Sr6YCr(BO3)6 (R-3); r2SCAN+U; maximum phonon frequency 1357 1/cm; highest longitudinal-optic mode frequency at the Brillouin zone centre 1344 1/cm; average phonon wavenumber 476 1/cm; Debye temperature from the first moment of the phonon density of states 914 K; max. phononic bandgap width 251 1/cm; zero-point energy correction 88.6 meV atom⁻¹
RbCl (Pm-3m, #221); r2SCAN+rVV10; average on-site force constant of Rb 32 N/m; average on-site force constant of Cl 34 N/m
CrPS<sub>4</sub> (C2/m, #12); r2SCAN+rVV10 and PBEsol+U; optical dielectric constant 7.83; ionic contribution to the dielectric constant 1.79; refractive index n 2.80; birefringence magnitude 0.864; below-bandgap Fresnel reflectance 0.224; clamped-ion polarisability 20.1 Å³ per formula unit
MoSn<sub>2</sub> (P6<sub>2</sub>22, #180), Sn 3d XPS peak, reference: white tin, in space group 141; DFT-r2SCAN; core-level binding energy referenced to the Fermi level 484.75 eV; ΔBE -0.15 eV; initial-state component of the XPS chemical shift -0.32 eV; relaxation contribution to the binding energy shift 0.17 eV
InSb-IV (Cmcm); DFT-r2SCAN; resistivity at 300 K with current parallel to a 20 uOhm cm; ρ<sub>b</sub>(300 K) 21 uOhm cm; electrical resistivity along the c axis at 300 K 100 uOhm cm
Na<sub>4</sub>SnO<sub>3</sub> (Cc, #9); DFT-r2SCAN; frequency of the highest polar LO mode 610 1/cm
BaAu (Pnma); DFT-r2SCAN; Ba a-axis RMS displacement at 298 K 0.129 Å; r.m.s. amplitude of vibration of barium parallel to the b axis at 298 K 0.128 Å; rms displacement of Ba along c at 298 K 0.125 Å; Au a-axis RMS displacement at 298 K 0.135 Å; r.m.s. amplitude of vibration of gold parallel to the b axis at 298 K 0.142 Å; rms displacement of Au along c at 298 K 0.143 Å
Hf<sub>2</sub>N<sub>2</sub>S (P-3m1, #164), at 600 K; DFT-r2SCAN; frequency ω at which the normalized cumulative κ<sub>L</sub> of 100 nm grains reaches 50% 110 1/cm; frequency ω at which the normalized cumulative κ<sub>L</sub> of 100 nm grains reaches 90% 298 1/cm
alpha-NdB<sub>3</sub>O<sub>6</sub>, conduction electrons; r2SCAN+SOC; peak relaxation-time-normalized power factor at 300 K 18 ×10¹⁰ W/(m K² s); peak relaxation-time-normalized power factor at 600 K 29 ×10¹⁰ W/(m K² s); peak relaxation-time-normalized power factor at 900 K 34 ×10¹⁰ W/(m K² s)
CdZnGe<sub>2</sub>As<sub>4</sub> (I-4, #82); DFT-r2SCAN (remark: signs depend on the cell's orientation); piezo constant e14 -0.03 C/m2; piezo constant e15 -0.01 C/m2; piezo constant e31 -0.01 C/m2; piezo constant e36 -0.21 C/m2
Zr2TlC (P63/mmc); DFT-r2SCAN; rms displacement of Zr along c at 298 K 0.058 Å; √⟨u_⊥c²⟩ of Zr at 298 K 0.059 Å; rms displacement of Tl along c at 298 K 0.069 Å; √⟨u_⊥c²⟩ of Tl at 298 K 0.096 Å; rms displacement of C along c at 298 K 0.073 Å; √⟨u_⊥c²⟩ of C at 298 K 0.065 Å
NbVO<sub>5</sub> (P4/nmm, #129); DFT-r2SCAN; theoretical minimum direct band gap 2.10 eV